First-principles data

Li7Zn4GaN6 (space group C222), N vacancy / the study of a defect in HSE06 (with r²SCAN's lattice and size correction) / depth of the deepest anion vacancy level from the nearest band edge (HSE06): 0.33 eV
SrZnO2 (space group Pnma), O vacancy / the study of a defect in HSE06 (with r²SCAN's lattice and size correction) / depth of the deepest anion vacancy level from the nearest band edge (HSE06): 1.57 eV